Computed values

Task: estimate the DFT-PBEsol result for rubidium magnesium thallium fluoride (RbMgTlF4) (I4mm, No. 107) (+2.4% (001) biaxial strain) (remark: without LO-TO splitting).
Answer: highest zone-center phonon frequency 452 cm⁻¹

Q: What does DFT-PBEsol give for Ga6N4PAs (P3m1) (remark: without LO-TO splitting)?
A: The highest zone-center phonon frequency is 636 cm⁻¹.

Task: estimate the DFT-r2SCAN result for Al3BN4 (P-43m, No. 215) (1.5 GPa) (remark: without LO-TO splitting).
Answer: highest zone-center phonon frequency 791 cm⁻¹

Task: estimate the SevenNet-0 (machine-learned potential) result for Cs3AsO4 (P63) (remark: without LO-TO splitting).
Answer: highest zone-center phonon frequency 749 cm⁻¹

Task: estimate the DFT-PBEsol result for CaLa2Zn intermetallic (P4/mmm, No. 123) (remark: without LO-TO splitting).
Answer: highest zone-center phonon frequency 143 cm⁻¹

Task: estimate the optB88-vdW result for TiNBr (R-3m, No. 166) (-2% uniaxial strain parallel to [11-20]) (remark: without LO-TO splitting).
Answer: highest zone-center phonon frequency 608 cm⁻¹

Task: estimate the DFT-PBEsol result for strontium gold zinc silicide (Sr2Au2ZnSi5) (Amm2, No. 38) (-1% uniaxial strain parallel to [100]) (remark: without LO-TO splitting).
Answer: highest zone-center phonon frequency 351 cm⁻¹

Q: What does rVV10 give for cobalt strontium iodide (CoSr2I6) (C2/m, No. 12) (remark: without LO-TO splitting)?
A: The highest zone-center phonon frequency is 198 cm⁻¹.

Task: estimate the HSE03 result for Zr2Co intermetallic (I4/mcm, No. 140) (remark: without LO-TO splitting).
Answer: highest zone-center phonon frequency 206 cm⁻¹

Q: What does DFT-r2SCAN give for Mg2ZnCdTe4 (I-4) (remark: without LO-TO splitting)?
A: The highest zone-center phonon frequency is 261 cm⁻¹.

Q: What does MACE-MPA-0 (machine-learned potential) give for TiNbWAg intermetallic (Pmmm, No. 47) (remark: without LO-TO splitting)?
A: The highest zone-center phonon frequency is 234 cm⁻¹.

Q: What does DFT-PBEsol give for L12 Pd3V (+1.6% (111) biaxial strain) (remark: not the ground state; without LO-TO splitting)?
A: The highest zone-center phonon frequency is 219 cm⁻¹.